Simulation summary

cubic GaP, O_P–V_Ga center, minimum-energy configuration at every charge state by DFT-HSE06 (remark: not checked against measurements) => relaxation volume (charge 0) -20.7 Å³, slope of the formation energy with tensile biaxial strain in the (001) plane (charge 0) 129 meV/%, slope of the formation energy with tensile strain under uniaxial stress along [110] (charge 0, minimum over orientations) 9 meV/%, slope of the formation energy with tensile strain under uniaxial stress along [110] (charge 0, maximum over orientations) 117 meV/%
TiAlN2 in I41/amd, interstitial H, another low site, H next to 1 N, 0.90 Å from the nearest ideal N site by DFT-r2SCAN (remark: rough, from a coarse k-mesh) => relaxation volume 4.2 Å³